Formula	Space group	System	Theory	Bader charge on Pd for defect charge state q = 0 [e]	Bader charge on Pd for defect charge state q = -1 [e]	Bader charge on Pd for defect charge state q = -2 [e]	Bader charge on Pd for defect charge state q = -3 [e]	Bader charge on Pd for defect charge state q = -4 [e]
ZrHfO4	#65	Pd atom occupying a Zr lattice site	DFT (r2SCAN)	1.57	1.36	1.13	0.69	0.11